DFT results

When SnSi2Ge3 (space group Imm2) (-1% uniaxial strain along [010]) is calculated with HSE06@PBE, the calculated E_g is 0.83 eV. When AlInGa6As8 (space group I-42m, tetragonal) (uniaxial strain ε = -0.5% along [100]) is calculated with HSE06@PBE, the calculated E_g is 1.46 eV. When SiZrO4 (space group I-4m2, tetragonal) (-2.4% (001) biaxial strain) is calculated with GW (G₀W₀@PBE), the calculated E_g is 5.23 eV. Experimentally, unstrained SiZrO4 (phase not stated) has a band gap of 6.5 eV (approximate). We ran PBE0 on ScTaO4 (space group P21, monoclinic) and found that its calculated E_g is 5.38 eV.